crystal; symmetry; system; theory; remark; result
ordered Zr0.25Ti0.75Pd3; P4/mmm, tetragonal; neutral Vac(Ti) defect (site 1 of 2), 32-atom cell; DFT (PBEsol); -; N(E) within ~0.4 eV of E_F 0.446 states/eV per atom
Y2InGaAl4; P4/mmm; -; DFT (r2SCAN); -; "N(E) within ~0.4 eV of E_F 0.316 states/eV per atom; excess enthalpy over a mechanical mixture of P4/mmm YGaAl2 and P4/mmm YInAl2 1.527 meV atom⁻¹"
Al2Ti8CN5; P-3m1, trigonal; Ga(Al) defect, 16.7% Ga; hybrid DFT (HSE06); -; N(E) within ~0.4 eV of E_F 0.224 states/eV per atom
InTe; Fm-3m, cubic; Ge(In) defect, 1 in 16; HISS; -; N(E) within ~0.4 eV of E_F 0.364 states/eV per atom
Sn3Pd2RhY3; P31m, trigonal; -; DFT-LDA; -; N(E) within ~0.4 eV of E_F 0.431 states/eV per atom
Sr9CaSi6; C2/m; Ba substituting for Sr (4-fold site), 1 in 18; r²SCAN+SOC; -; N(E) within ~0.4 eV of E_F 0.422 states/eV per atom
Ni4La2MgGe3; P-4m2, tetragonal; neutral Vac(La) defect, 30-atom cell; DFT (r2SCAN); -; N(E) within ~0.4 eV of E_F 0.677 states/eV per atom
Zr6FeSb2; P-62m; Ti substituting for Zr (13-fold site), 2.78% Ti; hybrid DFT (HSE06); doubtful: the cells may differ in a second way, such as a distortion that only some of them made, so their differences needn't come from the stated change; N(E) within ~0.4 eV of E_F 0.591 states/eV per atom